1. Y3Si5 on Si, doped to 3 × 10²⁰ cm⁻³: PBEsol Fermi level depth in the slab's bands 0.00 eV
2. NiSi2-contacted silicon with the Co-first A-type interface at a doping level of 3×10²⁰/cm³: our DFT code (r2SCAN) Fermi level depth in the slab's bands 0.00 eV, log₁₀ ρc,n -9.21 Ω cm², common logarithm of the p-contact specific contact resistance -8.48 Ω cm²
3. CoSi2–Si junction (type B, boron fraction 1/3 in atomic layer 1, doping density N = 2 × 10²⁰ cm⁻³): VASP (PBE) Fermi level depth in the slab's bands 0.00 eV, log₁₀ ρc,n -8.33 Ω cm², common logarithm of the p-contact specific contact resistance -9.02 Ω cm²